## Zn2CdPbSe4(100) slab (I-4), 15.3 Å film
GGA-PBEsol results
E_vac − E_CBM: 3.8 eV

## Cs2CaCl2I2 (I4/mmm), Br substituting for I, 1 in 10
r2SCAN meta-GGA results
substitution energy: -0.5 eV

## silicon monoselenide (Cmc21)
r²SCAN+D4 results
harmonic mean of the directional hole effective masses: 0.996 mₑ

## Ta2Ru (P-3m1), Nb substituting for Ta (next to 5 Ru and 3 Ta), 1 in 24
MACE-MPA-0 (machine-learned potential) results
substitution energy: 0.1 eV

## Al2Si2S5O (Cm)
GGA-PBEsol results
mean atomic volume: 17 Å3/atom

## Cd2PbRb2Se4 (C2/m)
HSE06 hybrid DFT results
calculated band-gap energy: 2.0 eV

## ZrHfS2Te2, neutral V_{Te} defect (next to 2 Hf and 1 Zr) in a sheet, 36-atom cell, from the pure elements
GGA-PBEsol results
E_form: 2.0 eV

## AlFe2 (I41/amd)
PBEsol+SOC results
average DOS within approximately ±0.4 eV of the Fermi level: 0.862 states/eV per atom
maximum site-projected spin moment: 2.182 Bohr magnetons
maximum absolute local orbital moment: 0.067 Bohr magnetons

## MoHfO5 (C2/c)
CHGNet 0.3.0+D3(BJ) (machine-learned potential) results
mean atomic volume: 16 Å3/atom

## Eu2GeSe4 (P21), La_{Eu} defect (site 1 of 2), 1 in 8
HSE06 hybrid DFT results
remark: doubtful: the run may have ended in a false, metastable or unconverged electronic or spin state
M_tot per cell: 48 Bohr magnetons

## Sc2TiMnSi2 (P-4m2), (001) surface, 14.1 Å film
r2SCAN meta-GGA results
remark: doubtful
average DOS within approximately ±0.2 eV of the Fermi level: 0.508 states/eV per atom
electron spin polarization in an energy window around E_F: -22.77 %
maximum site-projected spin moment: 3.118 Bohr magnetons

## InAuCa (Pnma)
r²SCAN+D4 results
average DOS within approximately ±0.4 eV of the Fermi level: 0.419 states/eV per atom